First-principles data

Compound	Symmetry	Case	Theory	Remark	Result
UFeAl	P-62m, no. 189	-	r2SCAN meta-GGA	doubtful	N(E) within ~0.2 eV of EF 1.243 states/eV per atom; near-EF spin polarization 47.55 %; maximum atom-resolved spin moment 2.299 μB
LaLi3Al2	P6/mmm, no. 191	+1% uniaxial strain along [11-20]	r2SCAN meta-GGA	doubtful: the cells may differ in a second way, such as a distortion that only some of them made, so their differences needn't come from the stated change	N(E) within ~0.2 eV of EF 0.632 states/eV per atom
Au3Sn	Fm-3m, no. 225	-	r2SCAN meta-GGA	-	N(E) within ~0.2 eV of EF 0.194 states/eV per atom; average electron speed at the Fermi level 11.92 10⁵ m/s; c11 99.83 GPa; c12 113.6 GPa; c44 14.20 GPa
ZrMoSe4	Cm, no. 8	-	DFT (PBEsol)	-	N(E) within ~0.2 eV of EF 0.589 states/eV per atom
TaW2	Fd-3m, no. 227	-	r2SCAN+rVV10	-	N(E) within ~0.2 eV of EF 0.766 states/eV per atom
WNi7	P-6m2, no. 187	-	r2SCAN meta-GGA	doubtful: the average over energy may be far from the value at the Fermi level itself, and can even change the other way	N(E) within ~0.2 eV of EF 0.916 states/eV per atom
ZrTe3	P4/mmm	-	revTPSS	doubtful	N(E) within ~0.2 eV of EF 0.933 states/eV per atom; average electron speed at the Fermi level 4.429 10⁵ m/s
La5Ag4Sn	P4/mmm	+3.38% shear strain between [110] and [001]	BLYP	-	N(E) within ~0.2 eV of EF 1.159 states/eV per atom; energy difference ΔE with respect to the unstrained lattice 1.562 meV atom⁻¹; shear stress τ 0.500 GPa